Computed values

We ran r²SCAN + T-matrix and Boltzmann transport on the Cr_{i} defect in 4H-carborundum (P63mc) (4H polytype, charge +1, 1 unpaired electron(s), no free-carrier scattering, 1×10²⁰ defects/cm³, direction-averaged) (remark: this method missed its lab check on dopants that give free carriers; the defect's scattering is probably a little low; leaves out scattering by the defect's spin or reorientation) and found that its reduction of the lattice thermal conductivity at 300 K is 48 % and its added thermal resistivity at 300 K is 2.1 m K/kW.